First-principles data

Zn$_{3}$TeO$_{6}$ [R-3, no. 148] by r²SCAN → shear elastic modulus 39.2 GPa, E 107 GPa, Poisson's ratio ν 0.37, crystal density 6.22 g/cm3, bulk modulus 137 GPa, A^U 5.4